DFT results

Calculations on a surface Hf atom (bonded to 7 O; 1.4 Å below the adsorbate-free surface's top heavy atom) beside reacted XeF2 (split into Xe (with no bond to the surface) and 2 × F (on Hf)) on hydroxyl-covered monoclinic HfO2(001) with a bridging OH density of 7.6 × 10¹⁴ cm⁻² (coverage 0.95 per nm²) with r2SCAN ΔSCF on r2SCAN+rVV10 geometries (remark: its lab check passed, but had no case like this; other products may be lower; less sure for a transition metal in a compound) yield a ΔEB(Hf 4f7/2) relative to the substrate line of -0.26 eV, a ΔBE_initial(Hf 4f7/2) vs. substrate peak of -0.42 eV and a final-state relaxation term in BE(Hf 4f7/2) − BE(substrate Hf 4f7/2) of 0.16 eV.